Q: What does r2SCAN meta-GGA give for an ordered substitutional alloy with As occupying 1/8 of the Si sites in Si [#227] (Si7As (P-43m), uncharged cell, stretched in the [111] direction with all other strains free to relax)?
A: The ΔV/V_0 at 15% tensile strain is 9.6 %, the ΔV/V_0 at 17.5% tensile strain is 11.6 %, the ΔV/V_0 at 20% tensile strain is 13.6 %, the ΔV/V_0 at 22.5% tensile strain is 16.0 % and the ΔV/V_0 at 25% tensile strain is 18.3 %.